{"compound": "SrTiAsF", "space_group": "P4/nmm, No. 129", "method": "DFT (r2SCAN)", "width of the hyperbolic frequency range [eV]": 0.17, "mean ε2 over 800–2500 nm (interband only, no Drude term)": 3.2}
{"compound": "LaRhGa4", "space_group": "Cmcm, No. 63", "method": "DFT (r2SCAN)", "width of the hyperbolic frequency range [eV]": 0.00, "mean ε2 over 800–2500 nm (interband only, no Drude term)": 46}